Simulation summary

α-cristobalite SiO2(101) slab with single (Q3) silanols at a coverage of 4.9 nm⁻², C atom (in C2H7HfO3Zn; bonded to 3 H and C) of the adsorbed product of the step Hf-O-H* + ZnEt2 → Hf-O-ZnEt* + C2H6 (earlier: HfCl4 binds at O-H and loses Cl as HCl, then H2O replaces the grafted group's Cl with OH, releasing HCl (three times)), coverage 0.61 per nm² / r2SCAN on r2SCAN+rVV10 geometries (remark: the product may have lower forms) / Bader charge of C (ground state): -0.02 e / Bader charge of C (with the core hole, counting its charge): -1.12 e / adsorbate's gain of Bader electrons with the core hole (which overstates the charge transfer): 0.06